AgZn2AlSe4 in I-42m, #121
functional: r2SCAN+D3(BJ)
total (electronic + ionic) dielectric constant: 9

In2S2Se in I41md
functional: r2SCAN meta-GGA
total (electronic + ionic) dielectric constant: 7

K2YBiSe2S2 in P2/m, #10
functional: DFT (PBEsol)
total (electronic + ionic) dielectric constant: 18

Be3HgS3Se in P3m1, #156
functional: BLYP+U
remark: doubtful
total (electronic + ionic) dielectric constant: 11

GeTiO4 in Cc
functional: r2SCAN+D3(BJ)
total (electronic + ionic) dielectric constant: 6

OsSi4P4 in P1, #1, uniaxial strain ∥ [010]: +1.5%
functional: r2SCAN meta-GGA
total (electronic + ionic) dielectric constant: 16

AgGaGeSeS3 in P1, #1
functional: r2SCAN meta-GGA
total (electronic + ionic) dielectric constant: 9

MgZn5O6 in P-3m1, #164, 6 GPa
functional: r2SCAN+D3(BJ)-ATM
total (electronic + ionic) dielectric constant: 17

CdZnGeSe4 in I-4, #82, ε = +2.4% along [100], all other strain components zero
functional: r2SCAN meta-GGA
remark: doubtful
total (electronic + ionic) dielectric constant: 10

ilmenite-type ZnTiO3 in R-3, #148
functional: r2SCAN+D3(BJ)-ATM
total (electronic + ionic) dielectric constant: 24
observed: static permittivity 19 (ilmenite, ceramic, microwave, 10 GHz)

La6N2O2Se3S in Cm
functional: r2SCAN meta-GGA
total (electronic + ionic) dielectric constant: 19

Rb2NaLiTe2 in P-4m2, #115
functional: DFT (PBEsol)
total (electronic + ionic) dielectric constant: 9

RbLiCl2 in P4/nmm, #129
functional: r2SCAN meta-GGA
total (electronic + ionic) dielectric constant: 7

CuBTeSe in Cc, #9
functional: r2SCAN meta-GGA
total (electronic + ionic) dielectric constant: 11

Mg2ZnCd2S2Te3 in Cm
functional: DFT (PBEsol)
remark: doubtful
total (electronic + ionic) dielectric constant: 10

SrCaSn2O6 in Amm2, #38
functional: DFT (PBEsol)
total (electronic + ionic) dielectric constant: 13

Li2ZnGeSe4 in I-42m, #121
functional: DFT (PBEsol)
remark: doubtful
total (electronic + ionic) dielectric constant: 9

NaN3 in I4/mcm, #140
functional: DFT (PBEsol)
total (electronic + ionic) dielectric constant: 8
observed: NaN3 (R-3m): static permittivity 6.4

Na2LiWO3F3 in R3, #146
functional: DFT (PBEsol)
total (electronic + ionic) dielectric constant: 8

CsNaO in P4/nmm
functional: DFT (PBEsol)
total (electronic + ionic) dielectric constant: 25

Sr2Sn3O8 in C2/m, #12
functional: r2SCAN meta-GGA
total (electronic + ionic) dielectric constant: 9

K2TeSOF4 in Cm, #8
functional: DFT (PBEsol)
total (electronic + ionic) dielectric constant: 7

Cs2SrCd2S4 in C2/m, on the lattice of Cs2SrZn2S4
functional: DFT (PBEsol)
total (electronic + ionic) dielectric constant: 9

BaCF in C2/m, #12, +1.2% (001) biaxial strain
functional: DFT (PBEsol)
total (electronic + ionic) dielectric constant: 9

beta-Ga2O3 in C2/m, #12
functional: r2SCAN+D4
total (electronic + ionic) dielectric constant: 11
observed: static permittivity 10 (approximate)

CsAlS2 in C2/c, #15, ε = +2.4% along [010], all other strain components zero
functional: r2SCAN meta-GGA
total (electronic + ionic) dielectric constant: 7

Zn2As2O7 in C2/c, #15
functional: DFT (PBEsol)
total (electronic + ionic) dielectric constant: 10

Zn3PI3 in Pm, #6, ε = -3.6% along [100], all other strain components zero
functional: DFT (PBEsol)
total (electronic + ionic) dielectric constant: 9

In5AlP6 in P-4m2
functional: DFT (PBEsol)
remark: doubtful
total (electronic + ionic) dielectric constant: 13

CsLaPbF6 in P3, #143
functional: DFT (PBEsol)
total (electronic + ionic) dielectric constant: 20

Cs2Rb2NaLi3S4 in Fmm2
functional: r2SCAN meta-GGA
total (electronic + ionic) dielectric constant: 9

Be2SeTe in I-42d, #122, (100) biaxial strain, ε∥ = +2.25%, ε⊥ = 0
functional: DFT (PBEsol)
total (electronic + ionic) dielectric constant: 9